We ran ωB97M-V/C-PCM//B3LYP-D4 on the Si-O bond-breaking reaction in wet etching of borosilicate glass (modeled as a SiF3-OB(OH)2 cluster) by aqueous HF (plus 3 explicit H2O, etchant conc. 1 M, proceeding associatively) (remark: this method missed its lab check; the change with temperature is unreliable) and found that its log10 of the Eyring rate constant per bond (s⁻¹) at 80 °C and 1 M etchant is 5.9.
We ran HSE06 on r²SCAN geometries on an O atom (bonded to 3 In; 3.54 Å from the defect) at an O vacancy (charge +2; the missing O was bonded to 1 In, 1 Ga and 2 Zn; nearest metals Zn at 2.0 Å, Zn at 2.3 Å, In at 2.6 Å, Ga at 2.6 Å and In at 3.3 Å) in amorphous In-Ga-Zn oxide (In:Ga:Zn = 3:1:2) (remark: such values missed their lab check; a learned potential made the glass) and found that its ¹⁷O QCC (C_Q) is 4.91 MHz.